{"formula": "aminated monoclinic HfO2(001) with 3.8 bridging NH2 and 3.8 bridging OH per square nanometre", "case": "band of the N-H stretch of NH bonded to two Hf and Mo (one mode per cell) at the reacting site after the step N-H* + MoO2Cl2 → N-MoO2Cl* + HCl, slab model with a cell area of 1.1 nm²", "xc": "rev-vdW-DF2", "remark": "the product may have lower forms", "average length of the stretching bonds [Å]": 1.027}
{"formula": "MoOBr* → MoBr* + O* on the Mo/N-terminated β-Mo2N(001) surface", "xc": "r2SCAN+rVV10//rev-vdW-DF2", "remark": "this method puts whole depositions too far uphill", "reaction energy at infinite separation of the adsorbed species [eV]": 1.38}
{"formula": "otherwise clean InP(111)A-2×2", "case": "reaction C2H5* → C2H5(g) (desorption of a radical) at a surface In atom, a neighbouring P bears nothing, 1.80 nm² cell", "xc": "r2SCAN+rVV10", "remark": "not checked against measurements", "desorption energy (E_des) [eV]": 0.84}
{"formula": "polar orthorhombic (Pca21) Hf0.5Zr0.5O2 with Tb on 12.5% of the cation sites and compensating vacancies on 3.12% of the O sites", "case": "cell relaxed to zero stress, single Hf14Zr14Tb4O62 SQS, all units switched together through Pbcm, oxygen penetrating the cation planes", "xc": "r2SCAN+rVV10", "average displacement of the anions with respect to the cations [Å]": 0.771, "effective charge of an anion over its travel [e]": -2.01}